When germanium-site arsenic (5-fold site) in orthorhombic Au<sub>4</sub>MgBa<sub>2</sub>Ge<sub>3</sub> (C222) (1 out of 9) is calculated with optB88-vdW, the density of electronic states g(E) within roughly 0.4 eV on either side of the Fermi level is 0.411 states/eV per atom.

We ran hybrid DFT (HSE06) on a neutral vacant carbon site in monoclinic Sn<sub>2</sub>Si<sub>5</sub>C (Pm) (supercell of 32 atoms) and found that its density of electronic states g(E) within roughly 0.4 eV on either side of the Fermi level is 0.148 states/eV per atom.

We ran hybrid DFT (HSE06) on platinum-site niobium (site 3 of 3) in tetragonal AlPt<sub>3</sub> (P4/mbm) (1 out of 24) and found that its density of electronic states g(E) within roughly 0.4 eV on either side of the Fermi level is 0.334 states/eV per atom.

We ran optB86b-vdW on W substituting for Sc (6-fold site) in Sc2Ir (Fd-3m) (1 in 16) and found that its density of electronic states g(E) within roughly 0.4 eV on either side of the Fermi level is 0.816 states/eV per atom.

We ran r2SCAN+SOC on a neutral Pd-on-Hf antisite in HfPd6In (P4/mmm) (32-atom cell) and found that its density of electronic states g(E) within roughly 0.4 eV on either side of the Fermi level is 0.636 states/eV per atom.

When orthorhombic Pd<sub>2</sub>CaSb (Pnma) is calculated with DFT (LDA), the density of electronic states g(E) within roughly 0.4 eV on either side of the Fermi level is 0.335 states/eV per atom.

When triclinic Ni<sub>2</sub>Zr<sub>2</sub>P<sub>3</sub> (P-1) is calculated with WC, the density of electronic states g(E) within roughly 0.4 eV on either side of the Fermi level is 0.459 states/eV per atom.

We ran DFT (PBEsol) on germanium-site antimony in triclinic Y<sub>6</sub>Ge<sub>2</sub>SnSe<sub>3</sub> (P-1) (1 out of 6) and found that its density of electronic states g(E) within roughly 0.4 eV on either side of the Fermi level is 0.274 states/eV per atom.

When V substituting for Sn in fluorite-type PtSn2 (Fm-3m) (1 in 16) is calculated with DFT (PBEsol), the density of electronic states g(E) within roughly 0.4 eV on either side of the Fermi level is 0.435 states/eV per atom, the spin polarisation of the electronic states near the Fermi level is 18.09 %, the total spin moment per cell is 1.842 μ_B and the maximum site-projected spin moment is 1.863 μ_B.

We ran SG4 on tetragonal Pt<sub>2</sub>YLa<sub>2</sub> (P4/mbm) and found that its density of electronic states g(E) within roughly 0.4 eV on either side of the Fermi level is 0.969 states/eV per atom.

When Pd2Sn (P-62m) is calculated with rev-vdW-DF2, the density of electronic states g(E) within roughly 0.4 eV on either side of the Fermi level is 0.313 states/eV per atom.

When neutral carbon in an interstitial position in monoclinic Mo<sub>3</sub>TaGe<sub>4</sub>Si<sub>4</sub> (Pm) (supercell of 24 atoms) is calculated with HISS, the density of electronic states g(E) within roughly 0.4 eV on either side of the Fermi level is 0.095 states/eV per atom.

When Bi substituting for Sb in Pt5SnSb (P4/mmm) (1 in 4) is calculated with DFT (r2SCAN), the density of electronic states g(E) within roughly 0.4 eV on either side of the Fermi level is 0.377 states/eV per atom.

We ran r2SCAN+rVV10+SOC on barium-site potassium in tetragonal Ta<sub>4</sub>BaO<sub>6</sub> (P4/mmm) (1 out of 4) and found that its density of electronic states g(E) within roughly 0.4 eV on either side of the Fermi level is 0.181 states/eV per atom.

We ran DFT (r2SCAN) on Te substituting for Se in TiSe (P-6m2) (1 in 18) and found that its density of electronic states g(E) within roughly 0.4 eV on either side of the Fermi level is 0.336 states/eV per atom.

We ran SOGGA on tungsten-site titanium in tetragonal CoRhW<sub>2</sub> (I4/mmm) (1 out of 16) and found that its density of electronic states g(E) within roughly 0.4 eV on either side of the Fermi level is 0.674 states/eV per atom.